Simulation summary

PBEsol run on Y2O2Te (I4/mmm), +1% biaxial strain in the (110) plane finished: calculated energy band gap = 1.00 eV
TASK run on C16H10HgN4O2 (P-1), at 4.5 GPa finished: calculated energy band gap = 1.90 eV
LDA run on fluorite-type silica finished: calculated energy band gap = 1.80 eV [experiment: SiO2 (quartz, P3121): band gap 9.0 eV (approximate)]
vdW-DF-C09 run on TaSrH7 (P2_1/m, #11) finished: calculated energy band gap = 1.45 eV
mBEEF run on Zr2Fe2Ir4CoNi3Ga4 (Fmm2) finished: calculated energy band gap = 0.00 eV
PBEsol run on ordered Ta0.5Nb0.5BiP (Pm, #6) finished: calculated energy band gap = 0.00 eV
HSE03 run on GaNi5P (P4/mmm, #123), +2% (100) biaxial strain, out-of-plane dimension fixed finished: calculated energy band gap = 0.00 eV
GLLB-SC run on cotunnite HfO2 (Pnma), +3% biaxial strain in the (001) plane, other dimensions held finished: calculated energy band gap = 6.09 eV [experiment: unstrained HfO2 (monoclinic, P21/c): band gap 5.7 eV]
HSE06 run on Au3AgIn3Sb2 (I-4m2), -2% biaxial strain in the (110) plane finished: calculated energy band gap = 0.00 eV
LDA (VWN) run on SnTa2S4Se2 (P3m1, #156), +2.4% isotropic strain within the (0001) plane finished: calculated energy band gap = 0.00 eV
rev-vdW-DF2 run on zirconium diiodide (P-3m1, #164) finished: calculated energy band gap = 0.00 eV [experiment: ZrI2 (α (β-MoTe2 type), P21/m): band gap 0.1 eV (approximate, electrical)]
HSE06+D3 run on ZnAl2Se4 (R-3m) finished: calculated energy band gap = 1.94 eV [experiment: ZnAl2Se4 (phase not stated): band gap 3.68 eV (single crystal, 10 K, direct, A exciton series limit, E||c, excitonic reflection spectra)]
LDA run on RbAg2TlSe2 (C2/m) finished: calculated energy band gap = 0.35 eV
AM05 run on Zn3Ge (P63/mmc), on the lattice of Cu3Ge finished: calculated energy band gap = 0.00 eV
PBEsol+DMFT run on CuYO3 (R-3c, #167) finished: calculated energy band gap = 0.00 eV
r2SCAN+rVV10 run on ordered RbTa0.5Nb0.5O3 (Imm2, #44), with the lattice vectors of K2TaNbO6 finished: calculated energy band gap = 2.53 eV
PBEsol run on Ni2Pd6Ta (C2/m, #12) finished: calculated energy band gap = 0.00 eV
r2SCAN-L run on ordered HgBeSe0.5Te1.5 (P3m1, #156), +1.6% isotropic strain within the (10-10) plane finished: calculated energy band gap = 0.00 eV
HSE06 run on ordered K0.5Na0.5Sr0.5Ca0.5I3 (R3, #146) finished: calculated energy band gap = 5.20 eV
LAK run on Mg3NiMn2 (P4/mmm, #123), with the lattice vectors of Mn2NiAl3 finished: calculated energy band gap = 0.00 eV
GW (G₀W₀@PBE) run on titanium orthosilicate (Cmmm, #65) finished: calculated energy band gap = 2.87 eV
evGW0@r2SCAN run on C7H4BrNO (P2_1, #4), under an applied pressure of 2 GPa finished: calculated energy band gap = 5.05 eV
HSE06 run on CsCl-type rhodium aluminide, +0.75% isotropic strain within the (001) plane finished: calculated energy band gap = 0.00 eV
BEEF-vdW run on MoZr2Si2 (P4/mbm, #127) finished: calculated energy band gap = 0.00 eV